Compound; Symmetry; Theory; L* (CIELAB colour); Redness (a*); CIELAB yellow-blue coordinate b*; Chroma C*
LaPt4Bi; F-43m; DFT-r2SCAN; 78; -3; -1; 4
Ca3Ag3SiP2; P-62m; DFT-r2SCAN; 70; -2; -8; 8
Pd8Au2P; Immm; DFT-r2SCAN; 82; 1; 6; 6
CaAu2Ga2; I4/mmm; DFT-r2SCAN; 86; 2; 3; 3
La6P3TeS2; C2/m; r2SCAN+rVV10; 55; -10; -8; 13
Ca2Pd2Sn; Fdd2; DFT-r2SCAN; 80; 2; 6; 6
ScAg3Al2; P6_3/mmc; DFT-r2SCAN; 77; 3; -1; 3
Y5P4Se; Immm; DFT-r2SCAN; 63; -1; -2; 2
NaSnS2; R-3m; DFT-r2SCAN; 56; -3; -9; 9
HfNiCu; I4mm; DFT-r2SCAN; 74; -4; 1; 4
Hf2Au6Ga; C2/m; DFT-r2SCAN; 77; 2; 2; 2
BaPdPtAs2; I4/mmm; DFT-r2SCAN; 73; 3; 4; 5
Fe2NiIr; Cmmm; DFT-r2SCAN; 85; -2; 1; 3
MnRh4Al3; I4/mmm; DFT-r2SCAN; 75; 0.00; 4; 4
ordered Ba0.25Ca0.75Al2; P3m1; DFT-r2SCAN; 80; 1; -2; 2
Ag5PdTe6; C2/m; r2SCAN+rVV10; 84; -5; 40; 41
Co2Rh3; C2/m; DFT-r2SCAN; 88; 0.00; 4; 4
Ba2Pt6ZnAs; C2/m; DFT-r2SCAN; 77; 0.00; 0.00; 0.00
BaRh2Al3; Cmcm; DFT-r2SCAN; 76; 3; 3; 4
scandium nickel borocarbide; I4/mmm; DFT-r2SCAN; 76; 3; 4; 4
neptunium hexaboride; Pm-3m; DFT-r2SCAN; 70; 2; 14; 14
Rb4AgZn3F12; Im-3m; DFT-r2SCAN; 21; 2; 2; 3
AuCu3-type NdPt3; -; DFT-r2SCAN; 81; -6; -3; 7
Ca12MgCu6; Im-3; DFT-r2SCAN; 87; -4; 12; 13